Relaxed structures from a DFT study of Ar at the Σ5 (310)[001] symmetric tilt grain boundary in bcc Mo

They can include metastable forms and reference structures, such as a clean host or a free molecule. Learned potentials proposed many of the starting structures, and made any amorphous part.

A periodic cell (ArMo129), relaxed in r2SCAN with the first 15 atoms held:
130
Lattice="7.8769 4.9818 0 -7.8769 4.9818 0 0 0 26.3914" pbc="T T T"
Mo -4.726 4.444 0
Mo -1.575 4.444 0
Mo 1.575 4.444 0
Mo 4.726 4.444 0
Mo 0 9.426 0
Mo -1.998 1.502 1.194
Mo 1.153 1.502 1.194
Mo -3.573 6.484 1.194
Mo -0.422 6.484 1.194
Mo 2.728 6.484 1.194
Mo -1.153 1.502 25.198
Mo 1.998 1.502 25.198
Mo -2.728 6.484 25.198
Mo 0.422 6.484 25.198
Mo 3.573 6.484 25.198
Mo -3.476 3.498 2.108
Mo -0.326 3.497 2.109
Mo 2.824 3.497 2.109
Mo -1.902 8.479 2.107
Mo 1.249 8.479 2.11
Mo -0.35 0.486 3.105
Mo -5.076 5.468 3.107
Mo -1.925 5.47 3.102
Mo 1.226 5.468 3.106
Mo 4.376 5.469 3.106
Mo -1.923 2.497 4.11
Mo 1.227 2.496 4.11
Mo -3.499 7.478 4.109
Mo -0.347 7.479 4.112
Mo 2.802 7.477 4.107
Mo -6.654 4.484 5.093
Mo -3.505 4.481 5.093
Mo -0.351 4.479 5.091
Mo 2.799 4.483 5.094
Mo 5.95 4.483 5.09
Mo -0.358 1.49 6.085
Mo -5.087 6.478 6.089
Mo -1.933 6.473 6.078
Mo 1.217 6.476 6.087
Mo 4.365 6.471 6.084
Mo -5.092 3.488 7.081
Mo -1.938 3.487 7.087
Mo 1.208 3.491 7.089
Mo 4.363 3.489 7.091
Mo -0.366 8.472 7.092
Mo -6.666 5.478 8.093
Mo -3.521 5.472 8.065
Mo -0.369 5.472 8.063
Mo 2.78 5.472 8.088
Mo 5.938 5.481 8.081
Mo -3.529 2.482 9.059
Mo -0.362 2.489 9.064
Mo 2.787 2.482 9.085
Mo -1.943 7.463 9.058
Mo 1.194 7.461 9.078
Mo -1.997 4.475 10.043
Mo -5.127 4.479 10.073
Mo 1.184 4.492 10.091
Mo 4.357 4.506 10.063
Mo -0.379 9.491 10.075
Mo -3.55 6.468 11.01
Mo -0.383 6.458 10.979
Mo -1.922 1.51 11.076
Mo 1.197 1.504 11.085
Mo 2.805 6.456 11.073
Mo -3.676 3.424 12.012
Mo -0.489 3.497 11.994
Mo 2.731 3.494 12.002
Mo 1.072 8.403 12.016
Mo -2.023 8.542 11.963
Mo -4.898 5.513 13.124
Mo -0.008 0.545 13.186
Mo 4.733 5.524 13.205
Ar -1.602 5.652 13.199
Mo 1.731 5.508 13.26
Mo 0.522 3.419 14.378
Mo 3.653 3.418 14.378
Mo -2.655 3.493 14.398
Mo -1.125 8.537 14.426
Mo 1.999 8.473 14.391
Mo -1.229 1.509 15.316
Mo 1.924 1.473 15.324
Mo 3.529 6.484 15.306
Mo -2.763 6.456 15.419
Mo 0.398 6.468 15.378
Mo -4.335 4.492 16.299
Mo 1.973 4.481 16.318
Mo 5.103 4.508 16.317
Mo 0.367 9.487 16.327
Mo -1.152 4.475 16.352
Mo -2.79 2.488 17.327
Mo 0.378 2.48 17.334
Mo 3.532 2.479 17.317
Mo -1.207 7.464 17.335
Mo 1.939 7.464 17.307
Mo -5.929 5.472 18.307
Mo -2.781 5.472 18.332
Mo 0.372 5.472 18.327
Mo 3.518 5.478 18.3
Mo 6.666 5.481 18.313
Mo -4.361 3.49 19.304
Mo -1.214 3.486 19.305
Mo 1.939 3.489 19.311
Mo 5.091 3.489 19.3
Mo 0.363 8.471 19.301
Mo 0.359 1.489 20.307
Mo -4.369 6.476 20.306
Mo -1.219 6.472 20.315
Mo 1.934 6.478 20.304
Mo 5.081 6.471 20.307
Mo -5.949 4.482 21.299
Mo -2.798 4.477 21.302
Mo 0.355 4.48 21.3
Mo 3.504 4.483 21.299
Mo 6.654 4.483 21.302
Mo -1.227 2.497 22.283
Mo 1.925 2.494 22.285
Mo -2.803 7.478 22.28
Mo 0.348 7.478 22.283
Mo 3.501 7.477 22.282
Mo 0.349 0.486 23.286
Mo -4.378 5.468 23.287
Mo -1.227 5.468 23.29
Mo 1.924 5.467 23.285
Mo 5.075 5.467 23.287
Mo -2.825 3.496 24.285
Mo 0.325 3.496 24.285
Mo 3.476 3.496 24.284
Mo -1.249 8.479 24.285
Mo 1.902 8.478 24.284

A periodic cell (ArMo129), relaxed in r2SCAN with the first 15 atoms held:
130
Lattice="7.8769 4.9818 0 -7.8769 4.9818 0 0 0 26.3914" pbc="T T T"
Mo -4.726 4.444 0
Mo -1.575 4.444 0
Mo 1.575 4.444 0
Mo 4.726 4.444 0
Mo 0 9.426 0
Mo -1.998 1.502 1.194
Mo 1.153 1.502 1.194
Mo -3.573 6.484 1.194
Mo -0.422 6.484 1.194
Mo 2.728 6.484 1.194
Mo -1.153 1.502 25.198
Mo 1.998 1.502 25.198
Mo -2.728 6.484 25.198
Mo 0.422 6.484 25.198
Mo 3.573 6.484 25.198
Mo -3.476 3.491 2.112
Mo -0.325 3.487 2.107
Mo 2.825 3.489 2.107
Mo -1.9 8.472 2.109
Mo 1.252 8.472 2.103
Mo -0.346 0.476 3.106
Mo -5.073 5.454 3.108
Mo -1.921 5.455 3.104
Mo 1.231 5.458 3.104
Mo 4.38 5.455 3.104
Mo -1.914 2.479 4.111
Mo 1.238 2.481 4.117
Mo -3.491 7.46 4.109
Mo -0.339 7.461 4.116
Mo 2.81 7.461 4.111
Mo -6.642 4.46 5.088
Mo -3.492 4.461 5.101
Mo -0.343 4.456 5.086
Mo 2.81 4.455 5.092
Mo 5.958 4.458 5.094
Mo -0.339 1.458 6.1
Mo -5.068 6.444 6.084
Mo -1.922 6.441 6.076
Mo 1.229 6.442 6.087
Mo 4.383 6.444 6.079
Mo -5.076 3.464 7.085
Mo -1.92 3.46 7.081
Mo 1.232 3.454 7.1
Mo 4.38 3.452 7.086
Mo -0.354 8.438 7.099
Mo -6.642 5.444 8.086
Mo -0.347 5.434 8.066
Mo 2.809 5.445 8.065
Mo -3.505 5.458 8.103
Mo 5.953 5.456 8.077
Mo -1.886 7.443 9.033
Mo -3.498 2.448 9.063
Mo 2.802 2.438 9.083
Mo -0.37 2.459 9.081
Mo 1.237 7.448 9.056
Mo -1.966 4.398 10.034
Mo 4.361 4.438 10.043
Mo -5.117 4.413 10.09
Mo 1.218 4.436 10.06
Mo -0.364 9.438 10.08
Mo 1.227 1.463 11.047
Mo -0.243 6.406 10.992
Mo 2.811 6.382 11.01
Mo -1.901 1.414 11.056
Ar -3.16 6.26 11.682
Mo -0.514 3.492 12.009
Mo 2.656 3.526 12.026
Mo -2.005 8.43 12.027
Mo 1.085 8.401 12.029
Mo -3.749 3.182 12.095
Mo -0.027 0.565 13.187
Mo 4.784 5.52 13.197
Mo -4.989 5.579 13.195
Mo 1.702 5.583 13.252
Mo -1.153 5.63 13.437
Mo 0.452 3.493 14.389
Mo 3.57 3.49 14.396
Mo -2.705 3.593 14.364
Mo -1.159 8.528 14.4
Mo 1.993 8.528 14.42
Mo -1.24 1.549 15.307
Mo 1.903 1.5 15.339
Mo -2.802 6.522 15.344
Mo 3.506 6.529 15.306
Mo 0.367 6.524 15.369
Mo -4.356 4.544 16.314
Mo -1.211 4.53 16.326
Mo 1.939 4.523 16.319
Mo 5.079 4.545 16.317
Mo 0.345 9.513 16.344
Mo -2.799 2.528 17.308
Mo 0.343 2.525 17.331
Mo 3.502 2.527 17.333
Mo -1.23 7.503 17.331
Mo 1.931 7.5 17.336
Mo -5.954 5.514 18.314
Mo -2.8 5.51 18.315
Mo 0.354 5.514 18.317
Mo 3.505 5.517 18.308
Mo 6.647 5.516 18.305
Mo -4.38 3.519 19.295
Mo -1.231 3.517 19.301
Mo 1.923 3.519 19.301
Mo 5.072 3.52 19.302
Mo 0.346 8.501 19.31
Mo 0.342 1.515 20.31
Mo -4.384 6.496 20.311
Mo -1.234 6.496 20.309
Mo 1.917 6.495 20.314
Mo 5.067 6.498 20.303
Mo -5.961 4.501 21.302
Mo -2.808 4.502 21.302
Mo 0.343 4.501 21.301
Mo 3.493 4.502 21.299
Mo 6.642 4.504 21.299
Mo -1.236 2.514 22.281
Mo 1.915 2.513 22.282
Mo -2.813 7.496 22.283
Mo 0.338 7.494 22.284
Mo 3.49 7.496 22.28
Mo 0.341 0.498 23.286
Mo -4.385 5.481 23.287
Mo -1.234 5.481 23.287
Mo 1.917 5.48 23.288
Mo 5.067 5.482 23.284
Mo -2.83 3.503 24.286
Mo 0.319 3.503 24.284
Mo 3.47 3.504 24.284
Mo -1.256 8.486 24.284
Mo 1.897 8.485 24.284

A periodic cell (ArMo130), relaxed in r2SCAN with the first 15 atoms held:
131
Lattice="7.8769 4.9818 0 -7.8769 4.9818 0 0 0 26.3914" pbc="T T T"
Mo -4.726 4.444 0
Mo -1.575 4.444 0
Mo 1.575 4.444 0
Mo 4.726 4.444 0
Mo 0 9.426 0
Mo -1.998 1.502 1.194
Mo 1.153 1.502 1.194
Mo -3.573 6.484 1.194
Mo -0.422 6.484 1.194
Mo 2.728 6.484 1.194
Mo -1.153 1.502 25.198
Mo 1.998 1.502 25.198
Mo -2.728 6.484 25.198
Mo 0.422 6.484 25.198
Mo 3.573 6.484 25.198
Mo -3.485 3.502 2.093
Mo -0.334 3.501 2.095
Mo 2.816 3.501 2.094
Mo -1.911 8.483 2.096
Mo 1.24 8.482 2.094
Mo -0.367 0.495 3.091
Mo -5.093 5.477 3.089
Mo -1.943 5.476 3.089
Mo 1.208 5.477 3.088
Mo 4.359 5.479 3.086
Mo -1.949 2.51 4.09
Mo 1.201 2.51 4.09
Mo -3.525 7.494 4.09
Mo -0.376 7.49 4.086
Mo 2.777 7.493 4.091
Mo -6.685 4.501 5.064
Mo -3.536 4.501 5.066
Mo -0.389 4.5 5.064
Mo 2.764 4.497 5.062
Mo 5.919 4.498 5.067
Mo 4.329 6.495 6.047
Mo -0.399 1.517 6.054
Mo -5.122 6.493 6.053
Mo -1.975 6.494 6.052
Mo 1.176 6.496 6.052
Mo 1.161 3.511 7.048
Mo -0.414 8.503 7.042
Mo -5.134 3.517 7.057
Mo -1.99 3.514 7.059
Mo 4.309 3.518 7.057
Mo -6.721 5.505 8.046
Mo -3.577 5.514 8.045
Mo -0.429 5.508 8.031
Mo 2.725 5.5 8.021
Mo 5.881 5.508 8.035
Mo -3.585 2.52 9.007
Mo -0.435 2.526 9.023
Mo 2.714 2.522 9.016
Mo -2.023 7.518 9.012
Mo 1.153 7.508 9.005
Mo -5.136 4.539 10.03
Mo 1.094 4.505 10.013
Mo 4.264 4.52 10.025
Mo -0.43 9.511 10.017
Mo -2.029 4.517 10.05
Mo 2.665 6.521 10.89
Mo -0.523 6.563 10.909
Mo -2.01 1.492 10.984
Mo 1.181 1.524 10.995
Mo -3.603 6.541 11.044
Mo 1.135 8.529 11.945
Mo -0.581 3.441 12.035
Mo 2.556 3.431 11.957
Mo -3.612 3.483 11.978
Mo -2.1 8.585 11.972
Mo 0.684 5.707 12.846
Mo -1.865 5.704 13.133
Mo 0.22 0.636 13.224
Mo -4.778 5.506 13.192
Ar 3.115 5.628 13.216
Mo 5.574 5.835 13.5
Mo 3.931 3.118 14.205
Mo -0.958 8.348 14.338
Mo -2.723 3.539 14.419
Mo 0.562 3.479 14.444
Mo 2.039 8.419 14.409
Mo 2.022 1.466 15.38
Mo 0.433 6.397 15.399
Mo -1.05 1.521 15.488
Mo -2.74 6.388 15.459
Mo 3.637 6.473 15.518
Mo 5.198 4.433 16.322
Mo 0.447 9.43 16.344
Mo 2.05 4.446 16.351
Mo -4.322 4.465 16.382
Mo -1.121 4.455 16.376
Mo -2.72 2.469 17.384
Mo 0.45 2.468 17.392
Mo 3.594 2.48 17.357
Mo 2.01 7.437 17.38
Mo -1.129 7.453 17.37
Mo -2.723 5.447 18.367
Mo 3.579 5.447 18.366
Mo -5.875 5.455 18.356
Mo 0.429 5.453 18.354
Mo 6.728 5.451 18.357
Mo -4.316 3.467 19.341
Mo -1.157 3.472 19.349
Mo 1.995 3.471 19.336
Mo 5.143 3.469 19.331
Mo 0.418 8.45 19.333
Mo 0.401 1.469 20.342
Mo -4.327 6.455 20.33
Mo -1.175 6.46 20.34
Mo 1.976 6.454 20.342
Mo 5.128 6.455 20.335
Mo -5.912 4.467 21.329
Mo -2.762 4.466 21.334
Mo 0.389 4.465 21.322
Mo 3.542 4.463 21.329
Mo 6.692 4.467 21.325
Mo -1.197 2.484 22.305
Mo 1.955 2.486 22.301
Mo -2.773 7.466 22.3
Mo 0.376 7.466 22.301
Mo 3.527 7.465 22.301
Mo 0.368 0.476 23.305
Mo -4.357 5.46 23.3
Mo -1.207 5.459 23.304
Mo 1.944 5.46 23.306
Mo 5.095 5.459 23.302
Mo -2.813 3.489 24.301
Mo 0.338 3.491 24.296
Mo 3.488 3.491 24.298
Mo -1.239 8.472 24.297
Mo 1.912 8.472 24.299

A periodic cell (ArMo130), relaxed in r2SCAN with the first 15 atoms held:
131
Lattice="7.8769 4.9818 0 -7.8769 4.9818 0 0 0 26.3914" pbc="T T T"
Mo -4.726 4.444 0
Mo -1.575 4.444 0
Mo 1.575 4.444 0
Mo 4.726 4.444 0
Mo 0 9.426 0
Mo -1.998 1.502 1.194
Mo 1.153 1.502 1.194
Mo -3.573 6.484 1.194
Mo -0.422 6.484 1.194
Mo 2.728 6.484 1.194
Mo -1.153 1.502 25.198
Mo 1.998 1.502 25.198
Mo -2.728 6.484 25.198
Mo 0.422 6.484 25.198
Mo 3.573 6.484 25.198
Mo -3.456 3.514 2.092
Mo -0.306 3.514 2.097
Mo 2.846 3.515 2.095
Mo -1.88 8.496 2.094
Mo 1.271 8.497 2.096
Mo -0.326 0.516 3.094
Mo -5.051 5.499 3.09
Mo -1.901 5.498 3.09
Mo 1.25 5.499 3.091
Mo 4.401 5.499 3.09
Mo -1.886 2.541 4.089
Mo 1.266 2.541 4.086
Mo -3.461 7.523 4.088
Mo -0.312 7.521 4.086
Mo 2.84 7.523 4.088
Mo -6.606 4.538 5.071
Mo -3.454 4.534 5.067
Mo -0.305 4.535 5.07
Mo 2.844 4.536 5.067
Mo 5.997 4.535 5.063
Mo -1.876 6.538 6.047
Mo 1.275 6.538 6.05
Mo -0.302 1.557 6.054
Mo -5.027 6.536 6.05
Mo 4.426 6.539 6.051
Mo 1.276 3.565 7.048
Mo -0.299 8.547 7.043
Mo -5.023 3.566 7.053
Mo -1.875 3.57 7.053
Mo 4.428 3.568 7.056
Mo -3.443 5.564 8.042
Mo -0.296 5.572 8.048
Mo 2.855 5.572 8.039
Mo 6.015 5.58 8.03
Mo -6.593 5.572 8.05
Mo -3.438 2.577 9.028
Mo -0.286 2.588 9.023
Mo 2.862 2.579 9.006
Mo -1.867 7.562 9.004
Mo 1.289 7.569 9.013
Mo -5.009 4.615 10.013
Mo -1.869 4.596 10.028
Mo 1.274 4.605 10.007
Mo 4.449 4.609 10.004
Mo -0.275 9.598 10
Mo -1.838 1.612 11.024
Mo 1.325 1.628 11.047
Mo -3.413 6.568 11.015
Mo -0.296 6.601 11.012
Mo 2.861 6.617 11.025
Mo 2.894 3.652 11.777
Mo -3.505 3.592 11.95
Mo -1.833 8.645 11.871
Mo 1.244 8.625 11.932
Mo -0.347 3.586 11.953
Mo 1.242 5.928 12.952
Mo 0.01 0.682 13.141
Mo -4.786 5.517 13.127
Mo -1.674 5.62 13.119
Mo 4.745 5.777 13.158
Mo 4.449 2.875 13.743
Ar 2.279 3.774 14.153
Mo -0.897 8.346 14.259
Mo 2.021 8.292 14.35
Mo -2.83 3.45 14.39
Mo -0.058 3.386 14.538
Mo -1.359 1.334 15.346
Mo 1.817 1.332 15.403
Mo 0.286 6.324 15.431
Mo 3.438 6.355 15.402
Mo -2.8 6.288 15.465
Mo 5.023 4.356 16.282
Mo 0.335 9.399 16.334
Mo -4.455 4.393 16.365
Mo -1.321 4.373 16.447
Mo 1.833 4.404 16.52
Mo 3.453 2.406 17.335
Mo -2.881 2.381 17.351
Mo 0.272 2.378 17.377
Mo -1.26 7.396 17.355
Mo 1.879 7.398 17.358
Mo 6.591 5.395 18.319
Mo -6.012 5.406 18.354
Mo -2.861 5.402 18.377
Mo 0.304 5.407 18.382
Mo 3.458 5.393 18.356
Mo -4.429 3.419 19.337
Mo 5.028 3.42 19.322
Mo 0.302 8.406 19.323
Mo -1.276 3.41 19.353
Mo 1.882 3.409 19.355
Mo 0.305 1.428 20.338
Mo -4.422 6.415 20.323
Mo -1.273 6.422 20.342
Mo 1.884 6.415 20.335
Mo 5.03 6.412 20.328
Mo -5.992 4.431 21.322
Mo -2.842 4.432 21.33
Mo 0.309 4.432 21.328
Mo 3.463 4.432 21.326
Mo 6.609 4.437 21.314
Mo -1.263 2.457 22.306
Mo 1.891 2.455 22.305
Mo -2.832 7.441 22.295
Mo 0.316 7.443 22.3
Mo 3.466 7.439 22.302
Mo 0.329 0.458 23.304
Mo -4.395 5.443 23.301
Mo -1.246 5.441 23.309
Mo 1.904 5.442 23.305
Mo 5.055 5.44 23.302
Mo -2.839 3.48 24.301
Mo 0.314 3.48 24.299
Mo 3.464 3.482 24.301
Mo -1.263 8.464 24.296
Mo 1.887 8.463 24.299

A periodic cell (ArMo129), relaxed in r2SCAN with the first 15 atoms held:
130
Lattice="7.8769 4.9818 0 -7.8769 4.9818 0 0 0 26.3914" pbc="T T T"
Mo -4.726 4.444 0
Mo -1.575 4.444 0
Mo 1.575 4.444 0
Mo 4.726 4.444 0
Mo 0 9.426 0
Mo -1.998 1.502 1.194
Mo 1.153 1.502 1.194
Mo -3.573 6.484 1.194
Mo -0.422 6.484 1.194
Mo 2.728 6.484 1.194
Mo -1.153 1.502 25.198
Mo 1.998 1.502 25.198
Mo -2.728 6.484 25.198
Mo 0.422 6.484 25.198
Mo 3.573 6.484 25.198
Mo -3.47 3.5 2.111
Mo -0.321 3.495 2.11
Mo 2.831 3.499 2.111
Mo -1.897 8.478 2.113
Mo 1.257 8.478 2.114
Mo -0.339 0.486 3.105
Mo -5.066 5.472 3.116
Mo -1.917 5.468 3.109
Mo 1.236 5.467 3.108
Mo 4.388 5.471 3.114
Mo -1.906 2.495 4.117
Mo 1.242 2.493 4.116
Mo -3.483 7.476 4.107
Mo -0.334 7.478 4.116
Mo 2.816 7.477 4.107
Mo -6.635 4.478 5.091
Mo -3.487 4.474 5.105
Mo -0.331 4.478 5.092
Mo 2.822 4.475 5.105
Mo 5.972 4.476 5.09
Mo -0.335 1.482 6.089
Mo -5.067 6.466 6.102
Mo -1.914 6.47 6.083
Mo 1.246 6.472 6.08
Mo 4.399 6.465 6.102
Mo -5.063 3.482 7.096
Mo -1.905 3.499 7.091
Mo 1.238 3.499 7.09
Mo 4.39 3.481 7.092
Mo -0.332 8.466 7.086
Mo -6.612 5.487 8.078
Mo -3.461 5.494 8.093
Mo -0.334 5.473 8.089
Mo 2.792 5.491 8.087
Mo 5.93 5.492 8.055
Mo -3.474 2.487 9.069
Mo -0.328 2.488 9.06
Mo 2.797 2.472 9.078
Mo -1.933 7.425 9.067
Mo 1.263 7.435 9.068
Mo 4.319 4.493 10.038
Mo -5.033 4.486 10.066
Mo -1.919 4.47 10.084
Mo 1.237 4.473 10.085
Ar -0.447 9.441 10.41
Mo -1.918 1.498 11.069
Mo 1.318 1.513 11.139
Mo -0.306 6.374 11.069
Mo -3.45 6.451 11.085
Mo 2.824 6.466 11.084
Mo -3.555 3.457 12.006
Mo -0.412 3.459 12.009
Mo 2.744 3.467 12.001
Mo 1.202 8.413 11.988
Mo -2.039 8.452 12.022
Mo -4.71 5.536 13.213
Mo -1.569 5.517 13.198
Mo 1.587 5.532 13.212
Mo 4.733 5.516 13.217
Mo 0.068 0.594 13.331
Mo -2.733 3.479 14.4
Mo 0.426 3.493 14.395
Mo 3.564 3.48 14.403
Mo 1.993 8.45 14.361
Mo -1.168 8.459 14.39
Mo -1.261 1.486 15.327
Mo 1.889 1.474 15.32
Mo -2.833 6.466 15.314
Mo 0.315 6.467 15.316
Mo 3.469 6.463 15.316
Mo -4.39 4.492 16.314
Mo -1.241 4.497 16.315
Mo 1.909 4.494 16.319
Mo 5.06 4.495 16.319
Mo 0.337 9.47 16.327
Mo -2.823 2.485 17.324
Mo 0.33 2.485 17.324
Mo 3.48 2.486 17.323
Mo -1.245 7.468 17.316
Mo 1.906 7.47 17.312
Mo -5.971 5.481 18.305
Mo -2.822 5.483 18.301
Mo 0.328 5.481 18.304
Mo 3.479 5.483 18.305
Mo 6.63 5.48 18.307
Mo -4.396 3.491 19.296
Mo -1.245 3.493 19.296
Mo 1.905 3.491 19.299
Mo 5.054 3.49 19.295
Mo 0.33 8.471 19.299
Mo 0.329 1.491 20.304
Mo -4.397 6.472 20.305
Mo -1.246 6.474 20.304
Mo 1.905 6.473 20.301
Mo 5.054 6.472 20.305
Mo -5.971 4.482 21.297
Mo -2.82 4.483 21.294
Mo 0.331 4.482 21.296
Mo 3.482 4.482 21.297
Mo 6.633 4.483 21.297
Mo -1.245 2.499 22.279
Mo 1.905 2.497 22.28
Mo -2.82 7.48 22.279
Mo 0.33 7.479 22.28
Mo 3.481 7.479 22.279
Mo 0.336 0.489 23.284
Mo -4.389 5.469 23.285
Mo -1.239 5.471 23.283
Mo 1.911 5.47 23.284
Mo 5.063 5.47 23.285
Mo -2.833 3.498 24.282
Mo 0.318 3.498 24.282
Mo 3.469 3.499 24.283
Mo -1.258 8.481 24.284
Mo 1.893 8.48 24.284

A periodic cell (ArMo129), relaxed in r2SCAN with the first 15 atoms held:
130
Lattice="7.8769 4.9818 0 -7.8769 4.9818 0 0 0 26.3914" pbc="T T T"
Mo -4.726 4.444 0
Mo -1.575 4.444 0
Mo 1.575 4.444 0
Mo 4.726 4.444 0
Mo 0 9.426 0
Mo -1.998 1.502 1.194
Mo 1.153 1.502 1.194
Mo -3.573 6.484 1.194
Mo -0.422 6.484 1.194
Mo 2.728 6.484 1.194
Mo -1.153 1.502 25.198
Mo 1.998 1.502 25.198
Mo -2.728 6.484 25.198
Mo 0.422 6.484 25.198
Mo 3.573 6.484 25.198
Mo -3.465 3.491 2.108
Mo -0.313 3.492 2.109
Mo 2.837 3.493 2.11
Mo -1.89 8.475 2.106
Mo 1.261 8.474 2.11
Mo -0.33 0.478 3.106
Mo -5.056 5.46 3.1
Mo -1.905 5.461 3.105
Mo 1.245 5.458 3.1
Mo 4.396 5.459 3.108
Mo -1.892 2.484 4.109
Mo 1.258 2.486 4.112
Mo -3.47 7.464 4.111
Mo -0.316 7.464 4.111
Mo 2.835 7.467 4.112
Mo -6.612 4.469 5.098
Mo -3.464 4.463 5.09
Mo -0.312 4.463 5.092
Mo 2.838 4.468 5.102
Mo 5.989 4.465 5.089
Mo -0.314 1.468 6.09
Mo -1.886 6.448 6.086
Mo 1.266 6.45 6.073
Mo -5.036 6.451 6.078
Mo 4.419 6.452 6.09
Mo -5.035 3.459 7.099
Mo -1.884 3.462 7.087
Mo 1.272 3.46 7.101
Mo 4.42 3.463 7.078
Mo -0.309 8.443 7.074
Mo -6.612 5.447 8.095
Mo 2.865 5.45 8.108
Mo 5.999 5.446 8.088
Mo -3.457 5.454 8.063
Mo -0.289 5.451 8.064
Mo -1.867 7.446 9.043
Mo -3.442 2.462 9.075
Mo -0.305 2.463 9.068
Mo 2.858 2.452 9.069
Mo 1.281 7.427 9.053
Mo -0.282 9.447 10.037
Mo -5.009 4.472 10.072
Mo -1.884 4.46 10.073
Mo 1.258 4.47 10.084
Mo 4.402 4.456 10.058
Mo -3.441 6.417 11.015
Mo -0.222 6.395 11.003
Mo -1.85 1.442 11.067
Mo 1.284 1.453 11.054
Mo 2.89 6.426 11.089
Mo 1.304 8.459 11.94
Mo -3.521 3.448 11.993
Mo -0.393 3.425 11.999
Mo 2.667 3.446 12.029
Ar -1.913 8.125 12.226
Mo -1.561 5.404 13.217
Mo 1.565 5.544 13.207
Mo -4.686 5.554 13.213
Mo 0.092 0.64 13.256
Mo 4.741 5.614 13.284
Mo -2.777 3.503 14.418
Mo 0.353 3.51 14.423
Mo 3.464 3.542 14.446
Mo 1.951 8.499 14.382
Mo -1.296 8.514 14.513
Mo -1.291 1.529 15.335
Mo 1.854 1.519 15.31
Mo -2.897 6.477 15.324
Mo 0.262 6.524 15.286
Mo 3.434 6.503 15.307
Mo -4.438 4.52 16.322
Mo -1.279 4.534 16.336
Mo 1.865 4.537 16.323
Mo 5.027 4.518 16.338
Mo 0.292 9.506 16.316
Mo -2.857 2.506 17.331
Mo 0.297 2.51 17.33
Mo 3.445 2.51 17.332
Mo -1.281 7.493 17.336
Mo 1.863 7.497 17.322
Mo -6.001 5.511 18.311
Mo -2.853 5.503 18.312
Mo 0.296 5.511 18.307
Mo 3.444 5.51 18.311
Mo 6.6 5.506 18.314
Mo -4.424 3.512 19.303
Mo -1.274 3.512 19.305
Mo 1.875 3.515 19.303
Mo 5.03 3.51 19.306
Mo 0.304 8.496 19.297
Mo 0.305 1.509 20.312
Mo -4.425 6.491 20.308
Mo -1.272 6.49 20.309
Mo 1.881 6.492 20.306
Mo 5.03 6.491 20.313
Mo -5.991 4.496 21.301
Mo -2.84 4.498 21.301
Mo 0.311 4.498 21.299
Mo 3.461 4.497 21.302
Mo 6.613 4.497 21.3
Mo -1.261 2.51 22.284
Mo 1.89 2.509 22.282
Mo -2.837 7.492 22.285
Mo 0.314 7.493 22.283
Mo 3.464 7.492 22.283
Mo 0.326 0.496 23.287
Mo -4.4 5.478 23.286
Mo -1.25 5.479 23.285
Mo 1.902 5.478 23.284
Mo 5.052 5.478 23.287
Mo -2.841 3.503 24.286
Mo 0.31 3.504 24.286
Mo 3.461 3.502 24.286
Mo -1.266 8.485 24.285
Mo 1.884 8.484 24.286
